KCoCl$_{3}$, (10$\bar{1}$0) thin film, thickness t ≈ 12 Å (ordered-cell indices), Na substitution at the outermost K sites by HISS → net moment 0.60 μB per atom